DFT results

GGA-PBE run on cadmium telluride (space group I4̄m2), on the lattice of HgTe finished: calculated energy band gap = 0.0 eV [measured: unstrained CdTe (zincblende, F-43m): band gap = 1.4 eV]
RPBE run on HfSeTe, free-standing 2D crystal (remark: doubtful: the gap is so narrow that the bands may be crossed or inverted) finished: calculated energy band gap = 0.1 eV